Computed values

InGaP$_2$(110) with a Sr overlayer was studied in r2SCAN meta-GGA, where its energy per unit interface area equals -1.90 J m⁻².

A Eu dopant on a Sr site in SrTiN$_2$ (space group P4/nmm) (under the most favorable growth conditions for the defect) was studied in r²SCAN with HSE06 band edges, where its E$_{form}$ at the VBM (q = +2) equals -0.86 eV and its E$_{form}$ at the VBM (q = 0) equals 0.10 eV.

Within r²SCAN+rVV10, Cs$_2$Hg$_2$ThS$_5$ (space group P2/c) is found to have a magnitude of C$_Q$(Hg) of 501 MHz and a max. NQR freq. (Hg) of 252 MHz.

Si2ON2 (space group Cmc21) was studied in r2SCAN meta-GGA (remark: signs depend on the cell's orientation), where its 42 component of the linear electro-optic tensor r equals -0.48 pm/V and its 33 component of the linear electro-optic tensor r equals 0.22 pm/V.

the CuS(0001)/Y$_3$TaO$_7$(110) interface was studied in r²SCAN+rVV10 (remark: this method failed a lab check: work of separation), where its work of separation W$_{sep}$ equals 1.03 J m⁻².

Y$_3$Ag$_4$Sn$_2$Si$_2$ (space group Immm) was studied in r2SCAN meta-GGA, where its single-crystal elastic constant C44 equals 16.6 GPa.

Within r²SCAN+rVV10, the 197Au Mössbauer spectrum of C$_{12}$H$_9$AuCl$_3$N$_3$ (space group P$\bar{1}$) is found to have a gold quadrupole splitting Δ of -1.86 mm/s, a main component V$_{zz}$ of the EFG tensor at Au of -17.6 ×10²¹ V/m² and an EFG asymmetry parameter η at the Au site of 0.05.

Electrons in B$_2$S$_3$ (space group P2$_1$/c) was studied in r²SCAN with spin–orbit coupling, where its Seebeck coefficient S at T = 600 K and doping concentration 1e+18 cm⁻³ equals -591 uV/K, its Seebeck coefficient S at T = 600 K and doping concentration 1e+19 cm⁻³ equals -394 uV/K, its Seebeck coefficient S at T = 600 K and doping concentration 1e+20 cm⁻³ equals -200 uV/K and its Seebeck coefficient S at T = 600 K and doping concentration 1e+21 cm⁻³ equals -45 uV/K.

TiRhBa$_2$O$_6$ (space group Fm$\bar{3}$m) was studied in r2SCAN meta-GGA, where its Curie point temperature equals 218 K, its spin stiffness D equals 571 meV Å² and its exchange stiffness constant equals 1.8 pJ/m.

The complex formed by an Y dopant on a Ge site and a P dopant on a Ge site in α-quartz GeO$_2$ was studied in HSE06 hybrid DFT (remark: the host may rearrange around P_Ge–Y_Ge(+2); Y_Ge can rearrange into a lower defect; the host may rearrange around Y_Ge(+2); a lower state of Y_Ge(+2) may be missing), where its pairing energy for Fermi level at the host's own trapped hole's level (isolated defects minus complex) equals -0.20 eV.

Ac$_2$Br$_5$ (space group P2$_1$/m) was studied in r²SCAN+rVV10, where its NN Ac–Br separation equals 3.11 Å.

Sr$_5$Si$_2$P (space group I4/mcm) was studied in r2SCAN meta-GGA, where its E above hull equals 28 meV per atom and its cohesive energy (E$_{coh}$) equals 3.41 eV atom⁻¹.